According to DFT-PBE, Cd3GaN [Pm-3m] (remark: without LO-TO splitting) has a highest Γ-point phonon frequency of 332 cm⁻¹.